DFT results

When tricarbonyl(2,3-dimethylbutadiene)ruthenium adsorbed on Si$_{0.5}$Ge$_{0.5}$(100)-(2×1) with the dangling bond of each dimer atom saturated by one H (1.22 nm² supercell) is calculated with r2SCAN+rVV10 (remark: one random arrangement of the alloy), the closest Ru···H contact, Ru of the molecule to H of the surface is 3.13 angstrom.